Simulation summary

## ordered AlSe0.75S0.25 (P3m1, #156)
PET-OMat-S+D3(BJ) (machine-learned potential) results
lowest zone-centre optic mode frequency (negative when imaginary): 11.68 1/cm

## PbFCl-type calcium hydride bromide, +1% (001) biaxial strain
GW (G₀W₀@PBE) results
computed band gap: 6.10 eV

## tin monoxide (Pmn21, #31)
HSE06 results
computed direct gap Eg,dir: 2.809 eV
experiment: SnO (P4/nmm): smallest direct gap = 2.27 eV

## Pb3CuZr5 (P63/mcm, #193), under an applied pressure of 2 GPa
MACE-MPA-0 (machine-learned potential) results
lowest zone-centre optic mode frequency (negative when imaginary): 28.22 1/cm

## ScIn3O6 (R-3, #148), ordered, space group R-3, 50% unlike pairs
SCAN results
electron effective mass m*: 0.28 mₑ

## ordered Ge0.125Si0.875C (P3m1, #156), +2% [0001] uniaxial strain
r²SCAN+rVV10 results
directionally averaged hole effective mass (harmonic mean): 0.572 mₑ
elastic strain energy: 7.026 meV per atom
uniaxial stress (tension positive): 10.71 GPa

## Mn2DySi2 (I4/mmm, #139)
PBEsol results
density of states N(E) averaged over approximately EF ± 0.2 eV: 1.693 states/eV per atom
degree of spin polarisation around EF: -72.32 %
maximum local spin moment: 4.757 μ_B

## face-centered cubic tungsten
LDA (VWN) results
density of states N(E) averaged over approximately EF ± 0.2 eV: 1.250 states/eV per atom
mean Fermi speed: 5.044 10⁵ m/s

## ScAgO2 (P4/mmm, #123)
LDA results
volume: 13.1 Å³ per atom

## Sn4SSe2Te (Pmm2, #25), -2% (001) biaxial strain
PBEsol results
elastic strain energy: 7.673 meV per atom
average in-plane stress (tensile positive): -2.232 GPa

## InGaAsBi (Pmm2, #25), +1.2% (100) biaxial strain
PBE results
distance from arsenic to the furthest atom in its first coordination sphere: 2.727 Å
out-of-plane strain ε⊥ for the (100) orientation: -1.087 %

## Hf2CaBaO6 (P4/mmm, #123)
PET-OMat-S (machine-learned potential) results
volume: 14.3 Å³ per atom

## ordered RuGe0.25Si0.75 (R3, #146)
MACE-MPA-0 (machine-learned potential) results
C44: 97.06 GPa

## Ga2ScAlO6 (R3)
PBE results
computed direct gap Eg,dir: 3.903 eV

## ordered Sn0.25Si0.75 (P3m1, #156), under an applied pressure of 6 GPa
PBEsol results
computed band gap: 0.00 eV

## WZrBi2O8 (C2, #5), -1.2% (010) biaxial strain
PBEsol results
lattice parameter a: 7.019 Å
b-axis lattice constant: 11.35 Å
lattice parameter c: 5.062 Å
density: 8.690 g/cc
average nearest-neighbour interatomic distance: 1.998 Å
shortest center-to-vertex distance in the Zr coordination polyhedron: 1.994 Å

## lead(II) oxide, ultrathin sheet
HSE06@PBE results
ionisation energy: 5.48 eV

## Sn2Au3Pd3 (Pmm2, #25)
SCAN results
remark: doubtful: it includes the strain energy of another functional's geometry
formation energy: -0.26 eV per atom

## Sr4Te3Se (Pm-3m)
PBE results
volume: 36.4 Å³ per atom

## AlBaSiH (P3m1, #156), +1% (10-10) biaxial strain
HSE06@PBE results
computed direct gap Eg,dir: 1.657 eV

## cubic Na3SbSe4 (I-43m)
HSE03 results
computed band gap: 1.63 eV

## Zn3S2Se (Cc, #9), -0.8% [100] uniaxial strain
PET-OMat-S (machine-learned potential) results
volume: 21.2 Å³ per atom

## tantalum pentoxide (Cmmm, #65), -1.5% (010) biaxial strain
PBE results
directionally averaged hole effective mass (harmonic mean): 2.018 mₑ

## C5Si (P3m1, #156)
r2SCAN results
volume: 7.2 Å³ per atom